Calculated properties

When F incorporated on the O sublattice in La9Al3O2 (space group #164) (on 1 of 4 sublattice sites) is calculated with r2SCAN+D3(BJ)-ATM, the density of states within about 0.4 eV of the Fermi level is 0.879 states/eV per atom.
We ran DFT-HSE06 on a neutral Y interstitial in YCuP (space group #194) (24 atoms per supercell) and found that its density of states within about 0.4 eV of the Fermi level is 0.253 states/eV per atom.
We ran r2SCAN+SOC on Ca2Ir3RhP4 (space group #21) and found that its density of states within about 0.4 eV of the Fermi level is 0.393 states/eV per atom.
We ran DFT-PBEsol on RhNiCu4 (space group #123) and found that its density of states within about 0.4 eV of the Fermi level is 0.923 states/eV per atom.
We ran DFT-r2SCAN on Nb substituting for Mo in MoAl12 (space group Im-3) (1 in 4) (remark: doubtful) and found that its density of states within about 0.4 eV of the Fermi level is 0.342 states/eV per atom.
We ran HISS on Ti2CoNiSi2 (space group #26) and found that its density of states within about 0.4 eV of the Fermi level is 0.438 states/eV per atom.
We ran DFT-PBEsol on the neutral C interstitial in YCu3O4 (space group #223) (32 atoms per supercell) and found that its density of states within about 0.4 eV of the Fermi level is 0.374 states/eV per atom.
We ran r2SCAN+rVV10 on Sc4Pt2PdAg (space group #166) and found that its density of states within about 0.4 eV of the Fermi level is 0.633 states/eV per atom.
When Ta2NbFe8Ga (space group #156) is calculated with DFT-PBEsol (remark: doubtful), the density of states within about 0.4 eV of the Fermi level is 1.192 states/eV per atom, the spin polarisation near the Fermi level is -3.42 % and the largest spin moment on one atom is 1.170 μB.
We ran optB88-vdW on HfZrNb2Sn2 (space group #107) and found that its density of states within about 0.4 eV of the Fermi level is 0.592 states/eV per atom.
When N incorporated on the S sublattice (site 1 of 4) in ZrWMo2S8 (space group #187) (on 1 of 24 sublattice sites) is calculated with GFN1-xTB (tight binding) (remark: doubtful: the cells may differ in a second way, such as a distortion that only some of them made, so their differences needn't come from the stated change), the density of states within about 0.4 eV of the Fermi level is 0.247 states/eV per atom.
We ran DFT-PBEsol on CoNi3Cu4 (space group #99) and found that its density of states within about 0.4 eV of the Fermi level is 0.881 states/eV per atom, its spin polarisation near the Fermi level is -54.64 % and its largest spin moment on one atom is 1.657 μB.
When Li incorporated on the Hf sublattice in Co2HfSi2 (space group #139) (on 1 of 5 sublattice sites) is calculated with vdW-DF-C09, the density of states within about 0.4 eV of the Fermi level is 0.517 states/eV per atom.
When a neutral Cu-on-Zr antisite (16-fold site) in ZrCu3 (space group #12) (36 atoms per supercell) is calculated with DFT-PBEsol, the density of states within about 0.4 eV of the Fermi level is 0.788 states/eV per atom.
We ran DFT-r2SCAN on RuN2 (space group Pnnm) and found that its density of states within about 0.4 eV of the Fermi level is 0.432 states/eV per atom.
We ran mBEEF on Cl incorporated on the Te sublattice in bismuth oxytelluride (Bi2O2Te) (space group #139) (on 1 of 5 sublattice sites) and found that its density of states within about 0.4 eV of the Fermi level is 0.132 states/eV per atom.